According to HSE03, the (001) surface of HfZrO4 [P21/c] (8.0 Å film) has an electron affinity of 2.6 eV.